{"formula": "GeBiSbTe4", "sg": "R3m", "case": "sheet, 2 layers", "xc": "DFT (LDA)", "cleavage energy [J/m^2]": 0.4}
{"formula": "aluminium oxide", "sg": "R-3", "xc": "DFT-PBEsol", "a [Å]": 4.816, "unit-cell parameter c [Å]": 13.44}
{"formula": "(1 1 0)-oriented Ti2HfCN2 surface", "sg": "I4/mmm", "case": "6.6 Å film", "xc": "DFT-PBE", "density of electronic states g(E) within roughly 0.2 eV on either side of the Fermi level [states/eV per atom]": 0.281}
{"formula": "CeAgZnAs2", "sg": "P3m1", "case": "Al substitutional on Zn (AlZn), 1 in 6", "xc": "DFT-PBE", "a [Å]": 4.334, "unit-cell parameter c [Å]": 6.916, "average distance from the dopant site to its 4 nearest neighbors [Å]": 2.588, "ΔV_atom/V_atom [%]": 0.454}
{"formula": "MoSSe", "sg": "P-3m1", "case": "free-standing 2D crystal, 3 layers", "xc": "PET-MAD-S 1.6+D3(BJ) (machine-learned potential)", "cleavage energy [J/m^2]": 0.5}
{"formula": "ScLuAl2O6", "sg": "P-3m1", "case": "N substitutional on O (NO) (site 1 of 3), 1 in 18", "xc": "DFT (r2SCAN)", "a [Å]": 3.296, "unit-cell parameter c [Å]": 11.58, "mean shortest interatomic distance from the doping site [Å]": 1.869, "ΔV_atom/V_atom [%]": 0.742}
{"formula": "zinc thiogallate", "case": "Al substitutional on Zn (AlZn) in a sheet, 1 in 4", "xc": "DFT-PBEsol", "work function [eV]": 3.7}
{"formula": "orthorhombic cadmium orthostannate", "case": "neutral antisite Sn on the Cd sublattice (SnCd), 28-atom cell", "xc": "DFT-PBE", "average nearest-neighbor outward relaxation at the defect site [Å]": 0.029, "largest displacement of a host atom [Å]": 0.060}